Computed values

UFe4B [P6/mmm] by PBEsol (remark: doubtful) → calculated band gap 0.00 eV
PS₃F [Pc, No. 7], (100)-plane biaxial strain: +3.6% by revPBE0 → calculated band gap 4.15 eV
Ruddlesden–Popper Co₂La₃O₇ by PBEsol → calculated band gap 0.00 eV
Ga₂TeSe, atomically thin sheet by evGW0@r2SCAN → calculated band gap 3.00 eV
Pb₂CdMgO₄ [Pmm2, No. 25], at the lattice parameters of MgCdSn₂O₄ by r2SCAN+rVV10 → calculated band gap 1.08 eV
C6Cl4O2 [P21/c], +4.5% biaxial strain in the (001) plane by LMBJ → calculated band gap 2.47 eV
orthorhombic BaSi₂ by LDA → calculated band gap 0.81 eV; vs experimental value: band gap = 1.3 eV (orthorhombic BaSi2 type, 300 K, indirect)
C₁₈H₁₂Br₄ [P-1, No. 2], (001) plane strained biaxially by +2.4%, remaining dimensions unchanged by M06-HF → calculated band gap 6.78 eV
GaAlSc₂N₄ [Pm, No. 6], pressurized to 10 GPa by HSE06 → calculated band gap 2.86 eV
Ti₂HfC₂ [P3m1, No. 156], pressurized to 2.5 GPa by HSE06 → calculated band gap 0.00 eV
BiSn₂SbTe₅ [P1, No. 1], ordered, space group P1, 33% unlike pairs by LDA → calculated band gap 0.00 eV
Ag₆TiY₂ [P6/mmm, No. 191] by mBEEF → calculated band gap 0.00 eV
AgRh₆Cr [P4/mmm, No. 123] by PBEsol → calculated band gap 0.00 eV
Al₂YLaO₆ [P4/mmm, No. 123] by GW (G₀W₀@HSE06) → calculated band gap 5.21 eV
SnSi₃O₆ [R3, No. 146] by HSE06 → calculated band gap 2.58 eV
Mo₅MgTe₈ [F-43m, No. 216] by r2SCAN → calculated band gap 0.26 eV